Computed values

At the transition-state theory with Eckart tunneling on PBE0-D3(BJ)//ωB97X-D3(BJ) level, the gas-phase oxidative addition RhCp(CO) + CH4 → RhH(CH3)Cp(CO) (remark: the same calculation in ωB97M-V missed its lab check on rates; overstated, as the saddle lies below the reactants; may be far slower at low pressure) shows a log₁₀ of the rate coefficient in cm³ molecule⁻¹ s⁻¹ at 100 °C in the high-pressure limit of -9.4, a log₁₀ of the rate coefficient in cm³ molecule⁻¹ s⁻¹ at 200 °C in the high-pressure limit of -10.0, a log₁₀ of the rate coefficient in cm³ molecule⁻¹ s⁻¹ at 300 °C in the high-pressure limit of -10.4 and a log₁₀ of the rate coefficient in cm³ molecule⁻¹ s⁻¹ at 400 °C in the high-pressure limit of -10.7.